Crystal; Symmetry; Functional; Calculated VBM–CBM gap [eV]
In2SeS; P63mc; HSE06@PBE; 1.22